## a-InGaZnO<sub>4</sub> at a low density of 5.53 g/cm³, O atom (neighbours Zn at 2.03 Å (which has 4 O), In at 2.07 Å (5 O), In at 2.12 Å (5 O), In at 2.42 Å (4 O); 4.47 Å from the defect) at an O vacancy holding one H (charge 0; as H on metal; the missing O was bonded to 1 In, 1 Ga and 1 Zn; nearest metals Ga at 1.7 Å, Zn at 2.2 Å, In at 2.6 Å, Zn at 3.1 Å and Zn at 3.5 Å)
r2SCAN meta-GGA results
remark: a learned potential made the glass; this form is never the stable one in HSE06
net s spin on the atom (in its PAW sphere): 0.010 electrons
net p spin on the atom (in its PAW sphere): 0.056 electrons